{"compound": "In6S7 (hexaindium heptasulfide)", "space_group": "P21/m, no. 11", "method": "AMSET without the carriers' screening of phonons (r2SCAN's bands fitted to HSE06's, with spin-orbit coupling)", "POP share of the total electron scattering rate at room temperature (pure crystal) [%]": 99, "best-to-worst-axis S²σ ratio at room temperature from AMSET, at the electron concentration that maximizes the best-axis S²σ": 2.0, "n-type PF_max at room temperature (AMSET, best axis) [μW/(cm K²)]": 4.7, "AMSET n-type conductivity at room temperature for n = 10¹⁹ cm⁻³ [S/cm]": 47, "AMSET-calculated mobility at room temperature for an electron concentration of 10¹⁹ cm⁻³ [cm2/V·s]": 30}